Calculated properties

[PBEsol] RuTa2 (No. 123), (110) surface, 4.5 Å thick (remark: doubtful): mean density of states in a window of roughly ±0.2 eV centred on EF = 1.038 states/eV per atom
[SG4] Nb3Ta10 (No. 2), (010) surface, 5.4 Å thick: mean density of states in a window of roughly ±0.2 eV centred on EF = 1.589 states/eV per atom
[r2SCAN] Pd2MgAs (No. 63), (001) surface, 3.6 Å thick: mean density of states in a window of roughly ±0.2 eV centred on EF = 0.315 states/eV per atom
[HSE06] Al5IrFe4, (110) slab, roughly 8 Å in thickness, outermost Al sites occupied by Zn: mean density of states in a window of roughly ±0.2 eV centred on EF = 0.278 states/eV per atom, spin polarization near the Fermi level = 4.69 %, maximum atom-resolved spin moment = 3.065 μ_B
[HSE06] Zn4Ca3 (No. 71), (010) surface, 4.4 Å thick: mean density of states in a window of roughly ±0.2 eV centred on EF = 0.594 states/eV per atom
[PBEsol] Sc7Ge2Te2 (No. 44), (010) surface, 6.9 Å thick: mean density of states in a window of roughly ±0.2 eV centred on EF = 1.359 states/eV per atom
[HSE06] CuPt3 (No. 123), (110) surface, 9.7 Å thick: mean density of states in a window of roughly ±0.2 eV centred on EF = 0.745 states/eV per atom
[vdW-DF-cx] FeCaPN (No. 129): mean density of states in a window of roughly ±0.2 eV centred on EF = 0.323 states/eV per atom
[MS0] LaScNi2Sn2 (P-3m1): mean density of states in a window of roughly ±0.2 eV centred on EF = 0.426 states/eV per atom
[HISS] Al5Cu (No. 123), (101) surface, 10.9 Å thick (remark: doubtful): mean density of states in a window of roughly ±0.2 eV centred on EF = 0.360 states/eV per atom
[LDA] Ni2WTiSi2 (No. 11), (010) surface, 5.4 Å thick: mean density of states in a window of roughly ±0.2 eV centred on EF = 0.800 states/eV per atom
[PBEsol] WAs2 (tungsten diarsenide) (No. 36), (010) surface, 11.7 Å thick: mean density of states in a window of roughly ±0.2 eV centred on EF = 0.464 states/eV per atom
[PBEsol] Cu5Au (No. 189), (10-10) surface, 11.7 Å thick: mean density of states in a window of roughly ±0.2 eV centred on EF = 0.293 states/eV per atom
[r2SCAN+D3(BJ)] Sc2NS (No. 194), (11-20) surface, 6.6 Å thick: mean density of states in a window of roughly ±0.2 eV centred on EF = 0.522 states/eV per atom
[WC] CrTiHf2N4 (No. 119), (100) surface, 10.9 Å thick: mean density of states in a window of roughly ±0.2 eV centred on EF = 0.371 states/eV per atom, spin polarization near the Fermi level = 14.38 %, maximum atom-resolved spin moment = 3.365 μ_B
[LDA] InZn2La (No. 51), (001) surface, 7.7 Å thick (remark: doubtful): mean density of states in a window of roughly ±0.2 eV centred on EF = 0.728 states/eV per atom
[N12] orthorhombic MnNiGe (Pnma), (010) surface, 5.4 Å film: mean density of states in a window of roughly ±0.2 eV centred on EF = 0.810 states/eV per atom, spin polarization near the Fermi level = -37.33 %, maximum atom-resolved spin moment = 3.559 μ_B
[r2SCAN+rVV10] AlB2-type magnesium diboride (No. 191), (10-11) surface, 8.5 Å thick: mean density of states in a window of roughly ±0.2 eV centred on EF = 0.236 states/eV per atom
[PBEsol] CuPtLa3 (No. 12): mean density of states in a window of roughly ±0.2 eV centred on EF = 0.938 states/eV per atom
[EV93] Zn5La4Ca (No. 123), (101) surface, 10.8 Å thick (remark: doubtful): mean density of states in a window of roughly ±0.2 eV centred on EF = 1.002 states/eV per atom
[HISS] In2Au5 (No. 15), (001) surface, 3.8 Å thick: mean density of states in a window of roughly ±0.2 eV centred on EF = 0.205 states/eV per atom
[PBEsol] Sc5GeS5, (100) slab, thickness ≈ 11 Å, indices referred to the ordered cell: mean density of states in a window of roughly ±0.2 eV centred on EF = 0.340 states/eV per atom
[r2SCAN+D3(BJ)] TaHfVC3 (No. 107), (110) surface, 8.8 Å thick: mean density of states in a window of roughly ±0.2 eV centred on EF = 0.393 states/eV per atom
[r2SCAN] Fe3RuY2 (No. 194), (10-10) surface, 8.7 Å thick: mean density of states in a window of roughly ±0.2 eV centred on EF = 0.750 states/eV per atom, spin polarization near the Fermi level = -40.17 %, maximum atom-resolved spin moment = 2.969 μ_B
[LDA] Ta2Y2C3 (No. 12), (001) surface, 16.3 Å thick: mean density of states in a window of roughly ±0.2 eV centred on EF = 0.501 states/eV per atom
[HSE06] PbZnCa, (10-10) slab, roughly 12 Å in thickness, outermost Zn sites occupied by Hg: mean density of states in a window of roughly ±0.2 eV centred on EF = 0.407 states/eV per atom
[HSEsol] Al4CuNi5 (No. 123), (110) surface, 6.1 Å thick: mean density of states in a window of roughly ±0.2 eV centred on EF = 0.435 states/eV per atom
[HSE06] Al2AgMn (No. 123): mean density of states in a window of roughly ±0.2 eV centred on EF = 0.221 states/eV per atom, spin polarization near the Fermi level = -13.68 %, maximum atom-resolved spin moment = 3.603 μ_B
[HSE06] TiSiSb, (100) slab, ~9 Å thick, indexed on the ordered crystal's axes, outermost Ti replaced by Zr: mean density of states in a window of roughly ±0.2 eV centred on EF = 0.506 states/eV per atom
[HSE06] InCuTiMg, (110) slab, roughly 11 Å in thickness, outermost In sites occupied by Al: mean density of states in a window of roughly ±0.2 eV centred on EF = 0.343 states/eV per atom, spin polarization near the Fermi level = 6.97 %, maximum atom-resolved spin moment = 1.147 μ_B
[r2SCAN+D3(BJ)+SOC] Zr4HfC4N (No. 139), (110) surface, 9.3 Å thick: mean density of states in a window of roughly ±0.2 eV centred on EF = 0.157 states/eV per atom
[r2SCAN] Ti5Au2Al (I4/mmm): mean density of states in a window of roughly ±0.2 eV centred on EF = 0.859 states/eV per atom